First-principles data

InGa$_{3}$Se$_{3}$S (P3m1, trigonal) (under an applied pressure of 6 GPa) was studied in GLLB-SC, where its hole effective mass (harmonic mean over directions) equals 0.263 mₑ.

Au$_{3}$TaS$_{2}$Te$_{2}$ (Cmm2, orthorhombic) was studied in SCAN, where its hole effective mass (harmonic mean over directions) equals 0.309 mₑ.

Within GLLB-SC, GaAlN2 (P3m1) is found to have a hole effective mass (harmonic mean over directions) of 0.718 mₑ.

A 2D form of germanium monoxide was studied in PBEsol, where its hole effective mass (harmonic mean over directions) equals 6.613 mₑ and its maximum zone-centre vibrational frequency of the computational cell equals 573.1 cm^-1.

ordered Zr$_{0.8}$Hf$_{0.2}$O$_{2}$ (Immm, orthorhombic) was studied in r²SCAN+D3(BJ)-ATM (remark: doubtful), where its hole effective mass (harmonic mean over directions) equals 0.713 mₑ.

Within vdW-DF-cx, ordered Sn$_{0.5}$Ge$_{0.5}$O$_{2}$ (Pmn2$_{1}$, orthorhombic) (+1% biaxial strain parallel to (010)) (remark: doubtful: the gap is so narrow that the bands may be inverted) is found to have a hole effective mass (harmonic mean over directions) of 1.697 mₑ.

HgZn$_{7}$Se$_{4}$S$_{4}$ (Pm, monoclinic) (-1% biaxial strain parallel to (001)) was studied in PBEsol, where its hole effective mass (harmonic mean over directions) equals 0.331 mₑ.

Within LDA, RbVCrO6 (Imma) (under an applied pressure of 2 GPa) is found to have a hole effective mass (harmonic mean over directions) of 0.878 mₑ.

ordered PbS$_{0.25}$Se$_{0.75}$ (Pmm2, orthorhombic) was studied in GLLB-SC (remark: doubtful), where its hole effective mass (harmonic mean over directions) equals 0.160 mₑ.

Hf$_{2}$N$_{2}$S (P6$_{3}$/mmc, hexagonal) was studied in PBEsol, where its hole effective mass (harmonic mean over directions) equals 0.423 mₑ.

Within PBEsol, SbNbTe$_{5}$ (Pm, monoclinic) is found to have a hole effective mass (harmonic mean over directions) of 0.406 mₑ.

WMo$_{3}$S$_{3}$Se$_{5}$ (P3m1, trigonal) (-3.6% biaxial strain parallel to (0001)) was studied in LDA (remark: doubtful: the gap is so narrow that the bands may be inverted), where its hole effective mass (harmonic mean over directions) equals 1.732 mₑ.